1. Ca₂HfNbN₄ (P2/m): HSE06 hybrid DFT calculated band gap 0.00 eV
2. ScGaAlN₃ (Imm2): r2SCAN meta-GGA electron effective mass 0.52 m_e
3. In₂Al₃As₅ (I-4m2): TPSS calculated lowest direct bandgap 1.079 eV
4. Rb₄H₂ClBr (P2/m), at 6 GPa: HSE06 hybrid DFT (remark: without LO-TO splitting) top zone-centre optical mode 823 cm⁻¹
5. LiInSSe (I2₁2₁2₁), +3% uniaxial strain along [100]: r2SCAN meta-GGA (remark: without LO-TO splitting) top zone-centre optical mode 344 cm⁻¹
6. MgCd₄S₂Se₃ (Imm2), +1.5% biaxial strain in the (001) plane: PET-OMat-S (machine-learned potential) average volume per atom 27.9 Å³ per atom
7. Sn₆SiO₈ (F-43m), at 2.5 GPa: MACE-MPA-0 (machine-learned potential) (remark: without LO-TO splitting) top zone-centre optical mode 792 cm⁻¹
8. KBaBO₃ (C2/m): OFR2 (remark: doubtful) hole eff. mass (directional harmonic avg.) 3.676 m_e
9. Sc₂InYN₄ (Cm): DFT (PBEsol) hole eff. mass (directional harmonic avg.) 0.609 m_e, VRH shear modulus G 116.5 GPa, isotropic Young's modulus in the Voigt–Reuss–Hill (VRH) scheme 289.4 GPa, Poisson's ratio ν_H in the Hill approximation 0.242, v_L (polycrystal) 7.618 km s⁻¹
10. Lu₃RhNi₂ (P4/mmm), on the lattice of Sc3RhNi2: HSE06 hybrid DFT (remark: without LO-TO splitting) top zone-centre optical mode 185 cm⁻¹
11. TaHf₂AlB₈ (P6/mmm): DFT (PBEsol) calculated band gap 0.00 eV
12. HgZn₃S₃Te (R3m), +1.6% uniaxial strain along [1-100], other dimensions held: r2SCANh+SOC strain energy per atom 1.768 meV per atom, uniaxial stress (tension positive) 1.587 GPa
13. Rh₁₀ZnCd (I4/mmm): r2SCAN meta-GGA formation energy per atom -0.03 eV per atom
14. Fr4Au4Se3S (Imm2), at 1.5 GPa: HSE06 hybrid DFT calculated band gap 2.49 eV
15. Cd₂HgZnSe₄ (R3m): DFT (PBEsol) formation energy per atom -0.48 eV per atom
16. NaFeO₆Cl (P312): PBEsol+U+SOC (remark: doubtful: the run may have ended in a false, metastable or unconverged electronic or spin state) maximum atom-resolved spin moment 2.190 μ_B, maximum absolute site-resolved orbital moment m_orb 0.652 μ_B